Computed values

| crystal | space group | system | functional | remark | result |
|---|---|---|---|---|---|
| NiGeO3 | R-3, #148 | (11-20) surface plane, t_film = 4.9 Å | HSE | - | largest single-site spin moment (m_max) 1.722 μ_B |
| AlNbZrC | P-3m1, #164 | (11-20) surface plane, t_film = 8.0 Å | DFT-LDA | doubtful: it includes the strain energy of another functional's geometry | surface energy 2.60 J/m² |